Simulation summary

KCNS (010) in Pbcm, 6.6 Å slab by PBEsol → electron affinity χ 1.8 eV
InSbSe in Cm, atomically thin sheet, 2-layer-thick film by HSE06+D3 (remark: doubtful) → electron affinity χ 3.6 eV
KAuC2 in P4/mmm, (110) surface, 12.0 Å film by TPSS → electron affinity χ 2.7 eV
Cs5CuBi2 in R-3m, (11-20) surface, 12.9 Å film by HSE06 → electron affinity χ 1.7 eV
Ge9C (010) in Cm, 7.7 Å slab by HSE06 → electron affinity χ 4.4 eV
Ca2Ti3O8 (110) in C2/m, 15.7 Å slab by PBEsol → electron affinity χ 3.3 eV
CaInClBr2 (100) in Cmcm, 8.5 Å slab by r2SCAN → electron affinity χ 2.6 eV
KVSe2 in P63/mmc, (11-20) surface, 5.2 Å film by r2SCAN (remark: doubtful: the cells may differ in a second way, such as a distortion that only some of them made, so their differences needn't come from the stated change) → electron affinity χ 3.5 eV
boron monoselenide (BSe) in Fmm2, atomically thin sheet, 2-layer-thick film by rVV10 → electron affinity χ 3.3 eV
La2GeS5 (100) in Pbam, 3.9 Å slab by optB88-vdW → electron affinity χ 5.4 eV
CaMgGe (001) in Pnma, 16.6 Å slab by HSE06 → electron affinity χ 2.3 eV
GaAlBi2 (110) in I-42d, 4.5 Å slab by HSE12 → electron affinity χ 3.4 eV
perovskite zinc metagermanate (100) in Pnma, 10.1 Å slab by r2SCAN+SOC → electron affinity χ 4.7 eV
CaZrP2, (11-20) slab, ~9 Å thick, indexed on the ordered crystal's axes by BEEF-vdW → electron affinity χ 4.2 eV
Si2CSn in Fmm2, (100) surface, 16.5 Å film by HSE06 → electron affinity χ 3.8 eV
InAl3P3As (010) in Cm, 7.9 Å slab by PBEsol → electron affinity χ 4.3 eV
ScBi2SbSe6, sheet by r2SCAN (remark: doubtful) → electron affinity χ 4.8 eV
V2GeO6 (100) in C2/m, 6.9 Å slab by HSE06 (remark: doubtful) → electron affinity χ 5.6 eV
Cr2InCl6 (11-20) in P-31m, 6.2 Å slab by HSE06 → electron affinity χ 5.5 eV
BaLaNO (100) in Pca21, 11.1 Å slab by HISS → electron affinity χ 1.0 eV
Sb4SeTe5 in P2/m, atomically thin sheet, 2-layer-thick film by r2SCAN+D3(BJ) → electron affinity χ 4.3 eV
KAlS2 (001) in C2/c, 10.1 Å slab by LDA → electron affinity χ 2.5 eV
silver antimony sulfide (AgSbS2) in P2/c, (001)-oriented surface, 5.4 Å slab by SCAN → electron affinity χ 4.3 eV
Ba2Ag2S2Se (001) in C2/m, 11.9 Å slab by PBEsol → electron affinity χ 3.0 eV